Formula  Symmetry  System  Method  Result
romarchite (stannous oxide)  -  +1.5% equibiaxial strain in (001), other strain components zero  PBE+D3(BJ)  average nearest-neighbor distance 2.257 Å; distance from tin to the closest atom in its first coordination shell 2.257 Å; longest Sn bond length in the first coordination shell 2.257 Å
MgScGaSnN₄  Pm, monoclinic  +3.6% equibiaxial strain in (100)  HSE06+D3(BJ)-ATM  calculated E_gap 2.12 eV
TaNb₂Ru₉  P4/mmm, tetragonal  ε_[110] = -0.8%, uniaxial  PBE  atomic volume 14.7 Å³ per atom
dipotassium disilicate (K₂Si₂O₅)  I4₁/a, tetragonal  +1% equibiaxial strain in (110)  PBEsol  avg. in-plane stress (+ = tension) 0.716 GPa